YZrPt2 (010) surface (Amm2), 5.3 Å film / PBEsol / E_surf: 1.67 J m⁻²
hcp Rh (0001) surface (P63/mmc), 4.4 Å film / PET-OMat-S (machine-learned potential) / E_surf: 1.97 J m⁻²
ZrTi2N3 (I4/mmm), (110) surface, 6.5 Å film / PBEsol / E_surf: 1.41 J m⁻²
BiAs (11-20) surface (R3m), 12.6 Å film / PBE (remark: doubtful: it includes the strain energy of another functional's geometry) / E_surf: 0.36 J m⁻²
cotunnite-type CaH2 (010) surface (Pnma), 5.4 Å film / PBEsol (remark: doubtful: it includes the strain energy of another functional's geometry) / E_surf: 0.77 J m⁻²
CdZnSeTe (11-20) surface (P3m1), 6.4 Å film / LAK (remark: doubtful: it includes the strain energy of another functional's geometry) / E_surf: 0.19 J m⁻²
CoCu (10-10) surface (P-3m1), 4.4 Å film / RPBE (remark: doubtful: it includes the strain energy of another functional's geometry) / E_surf: 1.92 J m⁻²
orthorhombic Sr2Si (010) surface, 10.3 Å film / PET-MAD-S 1.6 (machine-learned potential) / E_surf: 0.68 J m⁻²